First-principles data

Crystal & Symmetry & Functional & Result \\
\hline
Na4USe5 & I4/m, #87 & r²SCAN+rVV10 & principal EFG component Vzz at the Na site 0.58 ×10²¹ V/m²; electric field gradient asymmetry η at the sodium nucleus 0.11; unsigned quadrupole coupling constant (QCC) of Na 1.47 MHz; highest Na NQR frequency 0.735 MHz \\
magnesium scandium selenide spinel & - & r2SCAN & principal EFG component Vzz at the Mg site 0.00 ×10²¹ V/m²; principal EFG component Vzz at the Sc site 0.23 ×10²¹ V/m²; electric field gradient asymmetry η at the scandium nucleus 0.00; unsigned quadrupole coupling constant (QCC) of Sc 1.20 MHz; highest Sc NQR frequency 0.258 MHz; principal EFG component Vzz at the Se site 3.91 ×10²¹ V/m² \\
CoNbTe2 & P21/c, #14 & r²SCAN+rVV10 & principal EFG component Vzz at the Co site 5.52 ×10²¹ V/m²; electric field gradient asymmetry η at the cobalt nucleus 0.76; unsigned quadrupole coupling constant (QCC) of Co 56.0 MHz; highest Co NQR frequency 11.3 MHz; principal EFG component Vzz at the Nb site 8.96 ×10²¹ V/m²; electric field gradient asymmetry η at the niobium nucleus 0.26 \\
nickel thiocyanate (Ni(SCN)2) & C2/m, #12 & r²SCAN+rVV10 & principal EFG component Vzz at the N site -3.34 ×10²¹ V/m²; electric field gradient asymmetry η at the nitrogen nucleus 0.15; unsigned quadrupole coupling constant (QCC) of N 1.65 MHz; highest N NQR frequency 1.30 MHz; principal EFG component Vzz at the S site 20.5 ×10²¹ V/m²; electric field gradient asymmetry η at the sulfur nucleus 0.12 \\